## non-crystalline In–Ga–Zn oxide with [In]:[Ga]:[Zn] = 1:3:2, Ga atom (bonded to 5 O; to 4 O without the defect; 2.45 Å from the defect) at interstitial H (charge -1; as a hydroxyl; nearest metals Zn at 2.3 Å, Ga at 2.4 Å, Ga at 2.4 Å, In at 2.8 Å and In at 3.2 Å)
HSE06 on r²SCAN geometries results
remark: such values missed their lab check; a learned potential made the glass; metals trap two of the electrons, and in HSE06 such forms are almost never as stable as charge +1; includes a lasting rearrangement of the glass; the sign means little, as η is near 1
⁷¹Ga quadrupole coupling C_Q (eQV_zz/h): -16.1 MHz

## amorphous InGaZnO4 (a-InGaZnO4), Ga atom (bonded to 4 O; 2.99 Å from the defect) at interstitial H (charge +1; as a hydroxyl; nearest metals In at 2.6 Å, In at 2.7 Å, Ga at 3.0 Å, Ga at 3.0 Å and Zn at 3.4 Å)
LAK on r²SCAN geometries results
remark: such values missed their lab check; a learned potential made the glass
⁷¹Ga quadrupole coupling C_Q (eQV_zz/h): -20.3 MHz